At the r2SCAN+rVV10 level, Ga/V co-doped tetragonal ZrO2 (P42/nmc) with 9.38% Ga and 9.38% V on the cation sites (zero stress, one Zr26Ga3V3O64 special quasirandom structure (SQS)) (remark: the tetragonal cell is distorted, and is tetragonal only on average) shows an effective coordination number of Ga of 4.0, a mean bond length of Ga of 1.880 Å, an effective coordination number of Zr of 6.3, a mean bond length of Zr of 2.130 Å, an effective coordination number of V of 4.5 and a mean bond length of V of 1.795 Å.
At the RPBE//rev-vdW-DF2 level, CH3CH2CH2* → CH3CHCH2* + H* on Si/Ti-terminated Ti5Si3(0001) (remark: the program warned about an electronic state) shows an activation barrier from the adsorbed reactant of 0.95 eV.
At the r2SCAN level, Co on Si's site in 3C-SiC (space group F-43m) (net spin 3 μB at charge 0 and 4 μB at charge -1, in a metastable form at charge 0) (remark: a lower electronic state was found; the spin is unsure; such values missed their lab check) shows a relaxation energy (charge 0, from the geometry of charge -1) of 0.27 eV, a Huang Rhys factor (charge 0, from the geometry of charge -1) of 4.7, an effective phonon energy (charge 0, along the 0/-1 configuration coordinate) of 47 meV, a relaxation energy (charge -1, from the geometry of charge 0) of 0.37 eV, a Huang Rhys factor (charge -1, from the geometry of charge 0) of 6.3 and an effective phonon energy (charge -1, along the 0/-1 configuration coordinate) of 51 meV.
According to PBEsol, chromium interstitial migration in zinc-blende ZnS (space group F-43m, no. 216) (path: the lowest for long-range travel, charge +1) (remark: not checked against measurements) has a migration barrier of 0.59 eV, a migration volume (positive if pressure raises the barrier) of 4.7 Å³, a slope of the migration barrier with tensile biaxial strain in the (001) plane of -18 meV/%, a slope of the migration barrier with tensile strain under uniaxial stress along [110] (minimum over orientations) of -20 meV/% and a slope of the migration barrier with tensile strain under uniaxial stress along [110] (maximum over orientations) of 1 meV/%.
At the r2SCAN+rVV10 level, a single Bi adatom on bare InAs(110) shows a distance to the nearest As atom (at its lowest site) of 2.83 Å, a height above the clean surface's outermost atom (at its lowest site) of 1.02 Å, a Bader charge (at its lowest site) of 0.06 e and a magnitude of its Hirshfeld spin moment (at its lowest site) of 0.63 μB.
At the HSE06-D3(BJ)//r2SCAN+rVV10 level, the etch step (*Ge)2(*GeH)Ge(OH) + H2O(g) + H2O(g) → (*Ge)2Ge(OH)2 + *GeH2 + H2O(g) (H2O breaking the Ge-Ge dimer bond, with a second H2O as the proton's relay) on Ge(100)-(2×1):H with one H per dimer atom (1.28 nm² surface cell) (remark: not checked against measurements) shows a co-adsorption energy of both molecules before reaction (negative if bound) of -0.89 eV, a reaction energy (from the separated reactants to the separated products) of -0.17 eV, a reaction energy (from the separated reactants to the adsorbed products, before desorption) of -0.49 eV and a desorption energy of the gaseous product of 0.32 eV.
At the HSE06 (relaxed in HSE06) + transition-state theory with r2SCAN prefactors level, H at an interstitial site in amorphous In-Ga-Zn oxide (In:Ga:Zn = 1:3:6 at. ratio) (154-atom model no. 7) (remark: a learned potential made the glass; the activation energy is too high, to judge by measurements) shows a log10 of the defect's diffusivity in cm²/s (at 100 °C, Fermi level at the conduction band minimum, with trapping at charge -1) of -15.7, a log10 of the defect's diffusivity in cm²/s (at 200 °C, Fermi level at the conduction band minimum, with trapping at charge -1) of -12.6, a log10 of the defect's diffusivity in cm²/s (at 300 °C, Fermi level at the conduction band minimum, with trapping at charge -1) of -10.6 and a log10 of the defect's diffusivity in cm²/s (at 400 °C, Fermi level at the conduction band minimum, with trapping at charge -1) of -9.3.
According to ωB97M-V on a saddle from the learned potential OrbMol-v2, the gas-phase reaction of W(CO)5 with PH3 giving the oxidative-addition product WH(PH2)(CO)5 (remark: not checked against measurements; DFT didn't confirm this saddle) has a transition-state electronic energy relative to the separated reactants (singlet path, step 2 of 2) of -38.4 kJ/mol.
At the r2SCAN+rVV10 level, a single Cr adatom at an A step (with a square microfacet) of Pt(111) (remark: this method missed its lab check on metal adatoms; the slab's magnetism may be an artefact) shows an adsorption energy at the step's foot, from the free atom (negative if bound) of -4.536 eV.
At the r2SCAN+rVV10 level, the band of the Ge-Si stretch of SiH2 bonded to C and Ge (one mode per cell) at the reacting site after the step SiH3CH3(g) → SiH2CH3* + H* (at neighbouring atoms of two dimers in one row (bare Si and bare Ge)) on clean Si(001)-(2×1) surface (cell area 2.4 nm²) (remark: not checked against measurements; the product may have lower forms) shows an infrared intensity (per cell, field normal to the surface) of 0.3 km/mol.
At the HSE06 level, an O vacancy holding one H in amorphous In-Sn oxide (In:Sn = 1:1) (remark: a learned potential made the glass; not checked against measurements; leaves out levels buried in the valence band; some of its traps are shallow in r2SCAN, and may ionise in a larger cell) shows a standard deviation over sites of the filled Kohn-Sham defect level (charge -1) of 0.30 eV.
At the r2SCAN on HSE06 geometries level, the Ti_Hf–Y_Hf center in monoclinic HfO2 (charge 0, spin 1/2, about C1 symmetry, nucleus: O with 1 Ti at 1.87 Å, 1 Hf at 2.13 Å and 1 Y at 2.46 Å, 2.26 Å from the atom with the most spin) (remark: a lower, rearranged state exists) shows a quadrupole coupling eQVzz/h of ¹⁷O of -4.17 MHz and a net spin on the atom (in its Voronoi cell) of 0.277 electrons.
At the HSE06 level, a Si vacancy near the relaxed Si0.25Ge0.75(001)/SiO2 interface (1.0 Å into the Si0.25Ge0.75 from interface 1, at a site bonded to 1 Ge + 1 O + 2 Si) (remark: one site in one model; its rebonding leaves an atom further out short of a bond) shows a net spin moment (charge state +1) of 1 μB, a shortest distance across the vacancy, O-Si (charge state +1) of 1.64 Å and a largest Hirshfeld spin of one atom, on Ge (charge state +1) of 0.47 μB.
At the PBEsol on rescaled r2SCAN geometries level, the Mn-O pair (Mn on Al's site and O off-centre on a vacant Ni site) in NiAl (space group Pm-3m) (CsCl type structure, 108-site supercell, 3.24 Å apart, on lattice sites 2.48 Å apart, sharing 1 host neighbour, O beside 4 Al and 1 Ni) (remark: not checked against measurements; may include binding to the vacancy beside O) shows a binding energy (positive if they attract) of -0.034 eV.
At the r2SCAN+rVV10 level, the ligand transfer F* + Si(CH3)3(NMe2) → NMe2* + SiF(CH3)3, which hands NMe2 to a top Al atom (originally bonded to 2 O and 2 F) on fluorinated alpha-Al2O3(0001), 10.2 F/nm² (1.37 nm² surface cell) (remark: the starting site has a lower form) shows a Bader charge of the reacting Al atom at the transition state of 2.58 e, a Bader charge of the reacting F atom at the transition state of -0.92 e, a Bader charge of the reacting Si atom at the transition state of 2.97 e and a Bader charge of the reacting N atom at the transition state of -1.46 e.
According to PBE0-D3(BJ) on r2SCAN+rVV10 geometries, the reaction Si-O + NH3 → Si-NH2 + H-O of one molecule with one Si-O bond in a-SiO2 with a low mass density (one typical bond, r = 1.63 Å, θ(Si–O–Si) = 127°, nearest neighbors of attacked Si: 4 O, of leaving O: 2 Si) (remark: the same calculation in r2SCAN+rVV10 missed its lab check on reaction energies; the glass is a bond-switching model) has a reaction energy (from the free gas and the empty glass, negative if favourable) of 0.71 eV.